1. Cd2Hg3ZnS6 [Cm], at 8 GPa: r²SCAN atomic volume 22.0 A^3/atom
2. CrP2Se6 [R3], -1.5% biaxial strain in the (0001) plane: r2SCAN+rVV10 atomic volume 23.7 A^3/atom